clean (110)-oriented RuAl surface, surface Ru atom (bonded to 6 Al and 4 Ru, and to O of the adsorbate; 0.1 Å above the adsorbate-free surface's top heavy atom) beside intact adsorbed MoOCl4, adsorbed at a surface density of 1.00 × 10¹⁴ per cm² | r2SCAN+rVV10 (remark: at best metastable, as a reacted form is lower) | shortest bond length Ru-Al: 2.61 Å | longest bond length Ru-Al: 2.67 Å | shortest bond length Ru-Ru: 2.91 Å | longest bond length Ru-Ru: 3.02 Å | bond length Ru-O (to the adsorbate): 2.06 Å